Formula  Method  Crystallographic density D_x [g cm⁻³]  Energy relative to competing phases [meV per atom]  Cohesion energy [eV per atom]
glaserite-type K₃YV₂O₈  r2SCAN meta-GGA  3.17  6  5.57